monoclinic HfO2 (P21/c) by r²SCAN → elastic stiffness constant C44 96.0 GPa, elastic stiffness constant C55 99.7 GPa, elastic stiffness constant C66 142 GPa, elastic stiffness constant C15 47.5 GPa, elastic stiffness constant C25 -9.6 GPa, elastic stiffness constant C35 7.3 GPa
CuMn2CrO6 (#1) by r2SCAN+U → elastic stiffness constant C45 3.1 GPa, elastic stiffness constant C46 -9.8 GPa, elastic stiffness constant C56 -1.5 GPa
Pd2Ga (#62) by r²SCAN → elastic stiffness constant C11 193 GPa, elastic stiffness constant C12 148 GPa, elastic stiffness constant C13 116 GPa, elastic stiffness constant C22 238 GPa, elastic stiffness constant C23 153 GPa, elastic stiffness constant C33 253 GPa
La2Ni2Zn (Immm) by r²SCAN → elastic stiffness constant C11 118 GPa, elastic stiffness constant C12 53.2 GPa, elastic stiffness constant C13 63.6 GPa, elastic stiffness constant C22 103 GPa, elastic stiffness constant C23 57.7 GPa, elastic stiffness constant C33 104 GPa
C2H9N4NaO3S (#2) by r2SCAN+rVV10 → elastic stiffness constant C11 29.5 GPa, elastic stiffness constant C12 13.0 GPa, elastic stiffness constant C13 14.1 GPa, elastic stiffness constant C22 36.3 GPa, elastic stiffness constant C23 20.2 GPa, elastic stiffness constant C33 48.8 GPa
VFe2Ru (#216) by r²SCAN → elastic stiffness constant C11 308 GPa, elastic stiffness constant C12 141 GPa, elastic stiffness constant C44 110 GPa
ScNbRh2Bi2 (#31) by r²SCAN → elastic stiffness constant C44 53.5 GPa, elastic stiffness constant C55 52.5 GPa, elastic stiffness constant C66 51.6 GPa
Ti5Rh4In (P4/mmm) by r²SCAN → elastic stiffness constant C11 272 GPa, elastic stiffness constant C12 74.3 GPa, elastic stiffness constant C13 130 GPa, elastic stiffness constant C33 222 GPa, elastic stiffness constant C44 66.8 GPa, elastic stiffness constant C66 48.1 GPa
Y3ScP4 (#13) by r²SCAN → elastic stiffness constant C11 174 GPa, elastic stiffness constant C12 45.2 GPa, elastic stiffness constant C13 57.0 GPa, elastic stiffness constant C22 173 GPa, elastic stiffness constant C23 57.1 GPa, elastic stiffness constant C33 162 GPa
Zr3Rh2CuAl3 (P-62m) by r²SCAN → elastic stiffness constant C11 238 GPa, elastic stiffness constant C12 88.0 GPa, elastic stiffness constant C13 130 GPa, elastic stiffness constant C33 184 GPa, elastic stiffness constant C44 94.1 GPa
Ba2La2Co4O11 (P2/m) by r2SCAN+U → elastic stiffness constant C46 -0.6 GPa
alpha-CoSO4 by r2SCAN+U → elastic stiffness constant C11 218 GPa, elastic stiffness constant C12 59.0 GPa, elastic stiffness constant C13 70.3 GPa, elastic stiffness constant C22 131 GPa, elastic stiffness constant C23 37.1 GPa, elastic stiffness constant C33 109 GPa
TlCu4Se3 (P4/mmm) by r²SCAN → elastic stiffness constant C11 83.9 GPa, elastic stiffness constant C12 29.1 GPa, elastic stiffness constant C13 40.7 GPa, elastic stiffness constant C33 69.8 GPa, elastic stiffness constant C44 17.3 GPa, elastic stiffness constant C66 12.6 GPa
Ag2SnF7 (#15) by r²SCAN → elastic stiffness constant C46 4.0 GPa
MnVWO6 (#2) by r2SCAN+U → elastic stiffness constant C44 47.9 GPa, elastic stiffness constant C55 52.2 GPa, elastic stiffness constant C66 87.9 GPa, elastic stiffness constant C14 -2.2 GPa, elastic stiffness constant C15 -5.8 GPa, elastic stiffness constant C16 -3.1 GPa
DySCl (P21/c) by r²SCAN → elastic stiffness constant C44 28.5 GPa, elastic stiffness constant C55 22.0 GPa, elastic stiffness constant C66 30.7 GPa, elastic stiffness constant C15 13.5 GPa, elastic stiffness constant C25 -7.3 GPa, elastic stiffness constant C35 -1.5 GPa